Q: What does DFT-r2SCAN give for the W2As3 (2 0 -1) surface [C2/m, no. 12] (As termination above W)?
A: The E_vac − E_F is 5.37 eV.

Task: estimate the DFT-r2SCAN result for the (10-11) surface of V5Ga2C3 [R-3m] (ending in V over C, Ga, V and V).
Answer: E_vac − E_F 3.65 eV

Q: What does DFT-r2SCAN give for the C15 Ir2Gd (1 0 0) surface (a half-occupied layer of Gd termination above 2 Ir)?
A: The E_vac − E_F is 3.73 eV.

Task: estimate the DFT-r2SCAN result for the (001) surface of ErIrSi [Pnma] (ending in Er over Si).
Answer: E_vac − E_F 2.74 eV